Simulation summary

[r²SCAN] BaCaAlF7 (P2/c): crystal density = 4.16 g/cm³, energy relative to the most stable decomposition products = -5 meV per atom, atomization energy per atom = 5.51 eV per atom
[r²SCAN] In3Se2S2 (C2/m): crystal density = 5.60 g/cm³, energy relative to the most stable decomposition products = 54 meV per atom, DOS at the Fermi level = 0.17 per eV per atom
[r²SCAN] Sr3Bi2V3O14 (P-1): crystal density = 5.47 g/cm³, energy relative to the most stable decomposition products = 50 meV per atom, atomization energy per atom = 5.44 eV per atom, DOS at the Fermi level = 0.21 per eV per atom
[r²SCAN] MgZn2P2 (P-3m1): crystal density = 4.17 g/cm³, energy relative to the most stable decomposition products = -28 meV per atom, atomization energy per atom = 2.77 eV per atom
[r²SCAN] LiGeTe2 (P-1): crystal density = 4.73 g/cm³, energy relative to the most stable decomposition products = -15 meV per atom, atomization energy per atom = 2.99 eV per atom; vs observed: LiGeTe2 (triclinic): density 4.9 g/cm³ (X-ray density)
[r²SCAN] Zn2MgS3 (Cmc21): crystal density = 3.38 g/cm³, energy relative to the most stable decomposition products = 16 meV per atom, atomization energy per atom = 3.44 eV per atom
[r²SCAN] CdRhMg (P21/c): crystal density = 7.89 g/cm³, energy relative to the most stable decomposition products = 107 meV per atom, atomization energy per atom = 2.99 eV per atom, DOS at the Fermi level = 0.46 per eV per atom
[r²SCAN] Zr3Al3N (Fd-3m): crystal density = 5.31 g/cm³, energy relative to the most stable decomposition products = 38 meV per atom, atomization energy per atom = 5.60 eV per atom, DOS at the Fermi level = 0.47 per eV per atom
[r2SCAN+rVV10] Sn2SiS6 (C2/c): crystal density = 3.27 g/cm³, energy relative to the most stable decomposition products = 99 meV per atom, atomization energy per atom = 3.86 eV per atom
[r²SCAN] GaBiTeO6 (P-31c): crystal density = 7.21 g/cm³, energy relative to the most stable decomposition products = -19 meV per atom, atomization energy per atom = 4.20 eV per atom
[r²SCAN] Sc7BCl12 (R3), spin-restricted: crystal density = 2.85 g/cm³, atomization energy per atom = 4.63 eV per atom, DOS at the Fermi level = 0.558 per eV per atom
[r²SCAN] AlB2-type vanadium diboride: crystal density = 5.18 g/cm³, energy relative to the most stable decomposition products = -61 meV per atom, atomization energy per atom = 6.46 eV per atom, DOS at the Fermi level = 0.39 per eV per atom; vs observed: density 5.05 g/cm³, cohesive energy 6.43 eV per atom (hexagonal, atomization energy from thermochemical data at 298 K)
[GGA-PBEsol] Sc3AsTe2 (C2/m): crystal density = 5.62 g/cm³, energy relative to the most stable decomposition products = 41 meV per atom, DOS at the Fermi level = 0.55 per eV per atom
[r²SCAN] CoFe6 (R-3m): crystal density = 8.10 g/cm³, energy relative to the most stable decomposition products = 8 meV per atom, atomization energy per atom = 4.74 eV per atom, DOS at the Fermi level = 0.60 per eV per atom
[r²SCAN] rutile-type ZrO2 (P42/mnm): crystal density = 5.30 g/cm³, energy relative to the most stable decomposition products = 62 meV per atom, atomization energy per atom = 7.47 eV per atom; vs observed: ZrO2 (monoclinic, P21/c): density 5.89 g/cm³ (298 K); ZrO2 (phase not stated): cohesive energy 7.6 eV per atom
[r²SCAN] Sc4SiTe3 (R-3m): crystal density = 5.03 g/cm³, energy relative to the most stable decomposition products = 57 meV per atom, atomization energy per atom = 4.63 eV per atom, DOS at the Fermi level = 0.46 per eV per atom